Computed values

Q: What does ωB97M-V//r²SCAN+rVV10 give for Al2Cl6/α-cristobalite SiO2(101), single-silanol density 4.9 nm⁻² (adsorbed without dissociation, 0.61/nm²) (remark: the same calculation in r2SCAN+rVV10 missed its lab check; partly dissociated, with a bond stretched by over 18%; at best metastable, as a reacted form is lower in r2SCAN+rVV10)?
A: The adsorption energy (negative if bound) is -1.40 eV.

Q: What does PBEsol ΔSCF on r²SCAN+rVV10 geometries give for a C atom (bonded to 3 H and C; one of 2 alike) of intact adsorbed 3-hexyne on clean (100)-oriented TiN surface (adsorbed at an areal density of 0.86/nm²) (remark: not checked against measurements; a bond of the surface opens; the hole is probably overscreened in this small cell)?
A: The core-level C 1s binding-energy shift (relative to C bonded to 3 H and C in gaseous hexyne, after adding the adsorbate-free surface's work function) is -2.12 eV.

Q: What does scalar-relativistic PBE0 give for a free pair of neutral indium and lutetium atoms (lowest electronic state obtained, classical binary collision, repulsive part of the potential only, energy in the centre-of-mass frame) (remark: not checked against measurements)?
A: The momentum-transfer cross section (at 100 eV) is 5.42 Å², the momentum-transfer cross section (at 300 eV) is 3.44 Å², the momentum-transfer cross section (at 1000 eV) is 1.98 Å² and the momentum-transfer cross section (at 3000 eV) is 1.12 Å².

Task: estimate the LDA result for tetragonal (P42/nmc) ZrO2 co-doped with 6.25 at.% Gd and 6.25 at.% Ta (cation basis) (zero external stress, random alloy modelled by one Zr28Gd2Ta2O64 SQS) (remark: not checked against measurements).
Answer: mean optical permittivity 5.57